Task: estimate the transition-state theory on r²SCAN+rVV10 result for the reaction HfCl4 → HfCl3* + Cl* at a full inhibitor layer of butyltrihydroxysilane (bound by Si(nBu)(OH)3 + OH* → SiC4H11O3* + H2O; 4.2 per nm²), less one molecule per cell, on a-HfO2 (6.7 OH/nm²) (cell footprint 1.19 nm², gas pressure set to 10 Pa) (remark: not checked against measurements; from a constrained structure, not a true saddle; one patch of a glass that a learned potential made; the inhibitors move aside, over an unknown barrier; the reference layer relaxed to a lower form; the top may be a constrained point on the way into the layer; with estimated vibrations).
Answer: log10 of the prefactor of the reaction from the adsorbed state in s⁻¹ at 250 °C 13.5 and log10 of the rate constant from the adsorbed state in s⁻¹ at 250 °C 7.0

Task: estimate the transition-state theory on rev-vdW-DF2//r²SCAN+rVV10 result for the reaction Ru(cymene)(chd) → Ru(chd)* + cymene* (Ru(cymene)(chd) = (1,3-cyclohexadiene)(p-cymene)ruthenium) at a full inhibitor layer of acetic acid (bound by AcOH → C2H3O2* + ½ H2; 5.6 per nm²), less one molecule per cell, on clean (100) surface of TiN (cell footprint 1.78 nm², gas pressure set to 10 Pa) (remark: not checked against measurements; from a constrained structure, not a true saddle; the final products' energy is unknown; with estimated vibrations).
Answer: log10 of the site-normalized net reaction rate in s⁻¹ at 150 °C, with competing channels neglected -55.6, log10 of the site-normalized net reaction rate in s⁻¹ at 250 °C, with competing channels neglected -45.4 and log10 of the site-normalized net reaction rate in s⁻¹ at 350 °C, with competing channels neglected -38.5

Task: estimate the HSE06-D3(BJ)//r²SCAN+rVV10 result for the reaction MoOCl4 → MoOCl4* (with its Mo=O added across a bond of the surface's Si, which opens) on α-cristobalite SiO2(101) with 4.9 Cl per nm² (1.63 nm² cell) (remark: r2SCAN+rVV10 missed its lab check on barriers).
Answer: reaction barrier from the adsorbed state 2.41 eV and transition-state level, with the zero of energy at the separated reactants 1.81 eV

Task: estimate the r²SCAN+rVV10 result for the reaction [C6H5N]H* + Hf(NEtMe)4 → [C6H5N]Hf(NEtMe)3* + HNEtMe (Hf(NEtMe)4 = tetrakis(ethylmethylamido)hafnium) at a full inhibitor layer of aniline (bound by aniline → C6H6N* + ½ H2; 2.7 per nm²) on bare W(110) (1.48 nm² cell).
Answer: Bader charge of the reacting H atom at the transition state 0.48 e and Bader charge of the reacting Hf atom at the transition state 2.39 e